Formula, System, Theory, Remark, Result
unsupported 6-cation-layer Hf0.5Zr0.5O2 (010) slab cleaved from the monoclinic P21/c phase, "Hf and Zr in alternate planes, with 1 × (O added as a peroxide) on each face per 27 Å² cell", one-shot HSE06 on r2SCAN+rVV10 orbitals and geometries, not checked against measurements, "surface energy (mean of both faces, relative to the crystal and free O2 at 0 K) 1.42 J/m2; energy relative to the bulk monoclinic (P21/c) phase and free O2 at 0 K 393.4 meV per cation; energy change from the bare film (per O added as a peroxide, taking up O2, negative if favorable) 0.113 eV; change in ionisation energy from the bare film (from the bulk band edge, mean of both faces) -0.04 eV"
unsupported 2-cation-layer HfO2 (001) slab cleaved from the monoclinic P21/c phase, bare, PBEsol on r2SCAN+rVV10 geometries, not checked against measurements; it may have no barrier to the lower form; only metastable, surface energy (mean of both faces) 1.91 J/m2; energy relative to the bulk monoclinic (P21/c) phase 1567.1 meV per cation; magnitude of the difference between its faces' vacuum levels 0.05 eV
a free-standing (101) film of 4 cation layers cut from polar orthorhombic (Pca21) ZrO2, "polar axis c, with 1 × (F⁻ added on the positive face and O replaced by F on the negative face) per 37 Å² cell", one-shot HSE06 on r2SCAN+rVV10 orbitals and geometries, not checked against measurements, "surface energy (mean of both faces, relative to the crystal and free HF and H2O at 0 K) 0.90 J/m2; energy relative to the bulk monoclinic (P21/c) phase and free HF and H2O at 0 K 580.2 meV per cation; energy of the crystal that it was cut from relative to the bulk monoclinic (P21/c) phase 62.4 meV per cation; energy change from the bare film (per pair of charges put on the faces, taking up HF and giving off H2O, negative if favorable) -3.358 eV; change in ionisation energy from the bare film (from the bulk band edge, mean of both faces) 1.17 eV"